{"compound": "amorphous ternary oxide containing gallium and zinc in a mole ratio of 1 to 5", "system": "O atom (bonded to 1 Ga and 2 Zn; 3.77 Å from the defect) at interstitial H (charge -1; as a hydroxyl; nearest metals Zn at 2.2 Å, Zn at 2.4 Å, Zn at 2.4 Å, Zn at 2.4 Å and Zn at 2.8 Å)", "method": "r2SCAN", "remark": "not checked against measurements; a learned potential made the glass; it may ionize in a larger cell; metals trap two of the electrons, and in HSE06 such forms are almost never as stable as charge +1; includes a lasting rearrangement of the glass; without the cell's charged background, about 0.2 eV higher per unit of positive charge; with the core hole its sign may differ", "initial-state oxygen 1s core-electron binding energy minus its mean value in the film without defects [eV]": -0.18, "initial-state O 1s core-level shift (CLS) from the same atom's binding energy in the pristine structure [eV]": 0.04}
{"compound": "HfZrO4", "space_group": "Pc", "system": "Sr on Hf's site next to W on Hf's site, polar orthorhombic phase, Hf and Zr in alternate (001) planes, charge -2, spin 1, about C1 symmetry, nucleus: Zr with 7 O at 2.04 to 2.25 Å, 3.43 Å from the atom with the most spin", "method": "r2SCAN on HSE06 geometries", "Voronoi atomic spin population ρ [electrons]": 0.007}
{"compound": "one He atom on free-standing graphene with a trivacancy", "method": "rev-vdW-DF2 on r2SCAN+rVV10 geometries", "remark": "r2SCAN+rVV10 missed its lab check on the few such cases measured", "physisorption energy (negative if bound) [eV]": -0.021}
{"compound": "Cu substituting for Ti at the Σ3 (112)[1-10] symmetric tilt grain boundary in rock-salt TiN", "system": "one solute atom per 0.88 nm²", "method": "RPBE", "remark": "not checked against measurements", "minimum segregation energy over all sites, relative to a substitutional site in bulk TiN (negative if bound) [eV]": -0.85}
{"compound": "orthorhombic (oIII, Pca2_1) HfO2 with 3.12% of its oxygen sites left vacant without charge compensation", "system": "(001) film at -2% biaxial strain, Hf32O62 cell, uniform polarization reversal through the tetragonal structure", "method": "r2SCAN+rVV10", "V‡ per cation site [Å^3]": 32.15, "calculated VBM–CBM gap (at the transition state) [eV]": 1.7}
{"compound": "otherwise hydrogen-terminated Ge(001) 2x1 surface", "system": "reaction Si2H5* + H* → SiH2* + SiH4(g) (elimination from an adsorbed fragment; the group's SiH3 leaves with the other site's H, and its Si atom bonds to that site) at neighbouring atoms of two dimers in one row (Ge-Si2H5 and Ge-H), 2.56 nm² cell", "method": "transition-state theory on rev-vdW-DF2//r2SCAN+rVV10", "remark": "not checked against measurements; a lower path may exist", "log10 k (k in s⁻¹) at 300 °C": -5.0, "log10 k (k in s⁻¹) at 400 °C": -2.2, "log10 k (k in s⁻¹) at 500 °C": -0.1}
{"compound": "a 6-atom Re cluster on Pt(111)", "system": "unreacted with the surface", "method": "r2SCAN+rVV10", "remark": "this method missed its lab check; the program warned about an electronic state", "flat-lying to heaped or upright conversion energy [eV]": 0.22}
{"compound": "(110) surface of tungsten, initially bare, with 21.2 hydrogen atoms added per square nanometer", "system": "recoil ejection of H from the surface, kick along the outward normal to the H atom, which has 2 H-W bonds to the surface and is outermost, 0.85 nm² cell at 0 K, one trajectory after a recoil of 2.985 eV", "method": "r2SCAN molecular dynamics", "normal kinetic energy of the H atom at 2.34 fs [eV]": 2.30, "normal kinetic energy of the H atom at 5.26 fs [eV]": 1.18, "normal kinetic energy of the H atom at 9.69 fs [eV]": 0.44, "normal kinetic energy of the H atom at 16.59 fs [eV]": 0.20, "normal kinetic energy of the H atom at 24.11 fs [eV]": 0.14}
{"compound": "amorphous ternary oxide containing indium and gallium in a mole ratio of 1 to 1", "system": "O atom (bonded to 2 In and 1 Ga at 1.85 to 2.09 Å), defect-free, quenched sample 8", "method": "HSE06 on r2SCAN geometries", "remark": "such values missed their lab check; a learned potential made the glass", "C_Q (e²qQ/h) of ¹⁷O [MHz]": 5.26}
{"compound": "Rh", "space_group": "Fm-3m, #225", "system": "In solute atom at the (111) surface, unreconstructed, with the B step (close-packed, with a triangular microfacet), on the vicinal (332) surface with terraces 12.3 Å wide, one In per 8.0 Å of step, relative to In in place of a top-layer Rh atom in the terrace's middle", "method": "RPBE on rescaled PBEsol geometries", "remark": "not checked against measurements", "substitutional site energy at a step-edge Rh position [eV]": -0.29, "relative energy of the solute on a first-layer Rh lattice site at the base of the step [eV]": 0.83, "E_site (solute adatom attached to the step, μ_Rh = E_bulk per atom) [eV]": -0.06, "site energy as a terrace adatom (extra Rh atom referenced to the bulk) [eV]": 0.47}
{"compound": "bixbyite-structure In2O3(111) fluorinated to 3.4 F per nm²", "system": "ligand transfer F* + SiCl3(CH3) → Cl* + SiFCl2(CH3), which hands Cl to a top In atom (originally bonded to 3 O and 3 F), 1.78 nm² cell", "method": "r2SCAN+rVV10", "remark": "this method missed its lab check on barriers", "relative energy of the transition state, with the separated reactants as zero [eV]": 0.27, "reverse activation barrier relative to the adsorbed products [eV]": 1.83}
{"compound": "reaction Al(Me-amd)(CH3)2* → Al(CH3)2* + Me-amd* on Al-terminated NiAl(100)", "system": "Me-amd: N,N'-dimethylacetamidinate", "method": "rev-vdW-DF2", "remark": "this method missed its lab check; the barrier may be far too high, as the path may not begin at the reactant's lowest pose", "activation energy from the adsorbed reactant [eV]": 0.74, "apparent activation barrier, referenced to the gas-phase reactant [eV]": -2.33}
{"compound": "cubic Y2O3", "system": "Zn_Y defect, charge -2, spin 1/2, on the Y site with 6 O at a mean 2.28 Å, about C1 symmetry, nucleus: O with 4 Y at 2.22 to 2.29 Å, 3.67 Å from the atom with the most spin", "method": "r2SCAN on HSE06 geometries", "remark": "this charge is never the stable one", "oxygen-17 quadrupole coupling constant (QCC) [MHz]": -0.95, "Voronoi atomic spin population ρ [electrons]": 0.055}
{"compound": "Au(001)/wz-Al0.67Sc0.33N(0001)/Au(001) heterostructure under short-circuit conditions", "system": "8 cation planes thick, ordered alloy with zigzag chains of the rarer cation, fcc Au strained to fit the film, abrupt single-domain model", "method": "r2SCAN+rVV10", "remark": "not checked against measurements", "lower principal value of the electrode's lattice-mismatch strain when fitted to the film (positive if stretched) [%]": -3.1, "higher principal epitaxial strain of the electrode on the film (tensile positive) [%]": 1.2}
{"compound": "rutile (TiO2)", "system": "Os_Ti defect, charge +4, atom: Ti with 6 O at 1.87 to 2.13 Å, 3.7 Å from the defect", "method": "PBEsol ΔSCF on r2SCAN geometries", "remark": "such values missed their lab check, which had only other elements", "Ti 2p core-level binding energy shift from the defect-free crystal [eV]": -0.11}
{"compound": "fluorinated monoclinic HfO2(001) surface with 7.6 bridging F atoms per nm²", "system": "B atom (bonded to 4 H and B; 2.5 Å above the adsorbate-free surface's top heavy atom) of intact adsorbed B2H6, coverage 0.95 per nm²", "method": "r2SCAN on r2SCAN+rVV10 geometries", "remark": "one of several forms of this termination; the surface is metastable, as it has a lower form; at best metastable, as a reacted form is lower", "net Bader charge of the boron atom in the ground state [e]": 1.81, "final-state Bader charge of B, including the core-hole charge [e]": -0.10, "Bader electrons gained by the adsorbate upon core-hole creation (overestimates the charge transfer)": 0.15}
{"compound": "Ge(C6H4NO2)(OH)4⁻ (aq)", "system": "octahedral, singlet, ligand bound by 1 carboxyl O and 1 ring N; ligand, in any protonation state: picolinate", "method": "ωB97M-V/SMD//B3LYP-D4 with no outer waters", "HOMO energy [eV]": -10.054, "lowest unoccupied MO energy (orbital may be spatially diffuse) [eV]": 0.188, "implicit-solvent free energy of solvation [kJ/mol]": -311.4, "μ (center-of-mass origin) [D]": 13.83}
{"compound": "HCl* → Cl* + H*, RhAl(110), Al/Rh-terminated, 6.9 Cl·nm⁻² pre-adsorbed", "system": "1.01 nm² cell", "method": "harmonic transition-state theory on rev-vdW-DF2", "remark": "this method missed its lab check on clean surfaces' barriers; any barrier to entering the layer is left out", "log10 of the reactive sticking coefficient at 300 °C, neglecting site blocking by the layer": -1.6}
{"compound": "step in which adsorbed NH2 and adsorbed O react to give adsorbed NH and adsorbed OH on Ir(100)", "method": "harmonic transition-state theory on r2SCAN+rVV10//rev-vdW-DF2", "remark": "the same calculation in rev-vdW-DF2 missed its lab check on barriers", "log10 of the site-normalized backward rate constant in s⁻¹ at unit coverages, 300 °C": 11.0}
{"compound": "Al2O3/As-terminated In0.5Ga0.5As(001)", "system": "As atom (bonded to 1 Ga at 2.45 Å, 1 Al at 2.58 Å and 1 In at 2.67 Å; 1.7 Å from the defect's centre; 0.8 Å into the In0.5Ga0.5As from the interface) at an As dangling bond (backed by one Al, one Ga and one In) with added F (charge -2; 0.1 Å into the In0.5Ga0.5As from the interface) in a stack", "method": "HSE06", "remark": "one small model of the interface; the alloy is an ordered stand-in; the passivant doesn't stay bonded at the defect; the defect has rebonded away from its first site", "IAO-derived net atomic charge q(As) in the ground state [e]": -0.33}
{"compound": "reaction Ta((CH3)3CN)(N(CH3)2)(NH2)* → Ta((CH3)3CN)(HN(CH3)2)(NH)* on N-terminated ε-TaN(10-11)", "method": "harmonic transition-state theory on optB88-vdW//rev-vdW-DF2", "remark": "the same calculation in rev-vdW-DF2 missed its lab check on barriers", "log10(k_f/s⁻¹) at 200 °C": -2.4, "log10(k_f/s⁻¹) at 300 °C": 0.3, "log10(k_f/s⁻¹) at 400 °C": 2.1, "decadic logarithm of the backward rate coefficient in s⁻¹ at 300 °C": 1.4}
{"compound": "amorphous ternary oxide containing indium and gallium in a mole ratio of 2 to 1", "system": "Ga atom (bonded to 4 O; 3.68 Å from the defect) at interstitial H (charge +1; as a hydroxyl; nearest metals In at 2.5 Å, In at 2.7 Å, Ga at 2.7 Å, In at 2.7 Å and In at 2.9 Å)", "method": "r2SCAN", "remark": "not checked against measurements; a learned potential made the glass; without the cell's charged background, about 0.2 eV higher per unit of positive charge; with the core hole its sign may differ", "initial-state gallium 1s core-electron binding energy minus its mean value in the film without defects [eV]": 0.17, "initial-state Ga 1s core-level shift (CLS) from the same atom's binding energy in the pristine structure [eV]": 0.07}
{"compound": "W–O scission by 2 HF(aq) in the WO2(OH)-OWO2OH cluster representing WO3", "system": "3 further explicit waters, etchant at 1 mol/L, its parts already together, a path on which the metal first binds the new group", "method": "r2SCAN-D4/SMD//B3LYP-D4", "remark": "this method missed its lab check; the change with temperature is unreliable; the metal has fewer neighbors than in many solids, so may react far more easily than its film; the metal may hold too few waters; ωB97M-V's barriers on metals are below measured ones; forms with a further bridge, which can be much lower, were left out", "log10 k (Eyring, per bond, k in s⁻¹, 80 °C, 1 M preassociated etchant)": 5.3}
{"compound": "H_i close to the Ge(001)–SiO2 boundary", "system": "2.4 Å into the amorphous SiO2 from interface 2, bonded to 1 O at charge +1, bonded to 1 H at charge -1", "method": "HSE06", "remark": "one site in one model; the defect moves or rebonds away from this site", "total spin magnetic moment (q = 0) [μB]": 1, "d_min of the H atom (bond to H, q = 0) [Å]": 0.746, "IAO partial charge on H (charge state 0) [e]": 0.00, "Hirshfeld spin population of the most spin-polarized atom, Ge, charge state 0 [μB]": 0.50}